Computed values

Q: What does r2SCAN+rVV10 give for CdS₄SnTl₂(110) surface [I4̄2m]?
A: The ionization energy is 4.8 eV.

Task: estimate the r2SCAN+rVV10 result for AlGeTe₃(0001) surface [P3̄1m].
Answer: ionization energy 5.6 eV

Task: estimate the r2SCAN result for AlS₆Y₃(110) surface [Cmc2₁].
Answer: ionization energy 5.9 eV

Q: What does r2SCAN give for rocksalt MgTe(100) surface?
A: The ionization energy is 5.2 eV.

Q: What does r2SCAN give for CaHo₂N₄Zr(100) surface [I4̄m2] (remark: 4f levels left out)?
A: The ionization energy is 3.5 eV.

Q: What does r2SCAN+rVV10 give for ordered GeSe₀.₈₇₅S₀.₁₂₅(001) surface [P1̄]?
A: The ionization energy is 5.0 eV.

Q: What does r2SCAN+rVV10 give for K₂PdS₂(011) surface [Immm]?
A: The ionization energy is 3.4 eV.

Task: estimate the r2SCAN+rVV10 result for KLiTe(001) surface [P4/nmm].
Answer: ionization energy 3.3 eV

Q: What does r2SCAN+rVV10 give for the (010) surface of AuAlTe2 [Ibam]?
A: The ionization energy is 5.3 eV.

Task: estimate the r2SCAN+rVV10 result for GaMg₂N₄Sb(010) surface [Pc].
Answer: ionization energy 5.3 eV

Q: What does r2SCAN+rVV10 give for B3 CaSe(110) surface?
A: The ionization energy is 5.3 eV.

Q: What does r2SCAN give for GeSc₂Te₄(0001) surface [R3̄m]?
A: The ionization energy is 5.7 eV.

Task: estimate the r2SCAN result for the (010) surface of KCuThS3 [Cmcm].
Answer: ionization energy 3.2 eV

Task: estimate the r2SCAN result for MgO₆Ta₂(211) surface [Pbcn].
Answer: ionization energy 6.9 eV

Task: estimate the r2SCAN result for Er₂O₂Te(100) surface [C2/c] (remark: 4f levels left out).
Answer: ionization energy 6.2 eV

Q: What does r2SCAN give for Li₂O₃Zr(001) surface [C2/m]?
A: The ionization energy is 5.1 eV.

Q: What does r2SCAN give for a (100) slab of galenobismutite (Bi₂PbS₄)?
A: The ionization energy is 5.4 eV.

Q: What does r2SCAN give for Bi₆NbO₁₂(145̄0) surface [R3̄]?
A: The ionization energy is 4.9 eV.

Task: estimate the r2SCAN+rVV10 result for AlBa₃P₃(001) surface [Cmce].
Answer: ionization energy 2.8 eV

Q: What does r2SCAN+rVV10 give for rhombohedral K₂O₃Sn₂(0001) surface?
A: The ionization energy is 2.9 eV.

Task: estimate the r2SCAN result for the (10-2) surface of Y2OS2 [P21/c].
Answer: ionization energy 5.9 eV

Q: What does r2SCAN give for Mg₂O₅Te(100) surface [C2/c]?
A: The ionization energy is 7.0 eV.

Q: What does r2SCAN give for the (0001) surface of Ca5Nb4O15 [P-3c1]?
A: The ionization energy is 6.2 eV.

Task: estimate the r2SCAN result for α-MnMoO₄(110) surface.
Answer: ionization energy 5.4 eV